Computed values

According to PET-MAD-S 1.6 (machine-learned potential), fluorite-type nickel disilicide (16 GPa) has a lowest optical phonon frequency at Γ (imaginary shown as negative) of 377.1 1/cm. According to MACE-MPA-0 (machine-learned potential), LaAl₂BO₆ (R32) has a lowest optical phonon frequency at Γ (imaginary shown as negative) of 52.86 1/cm.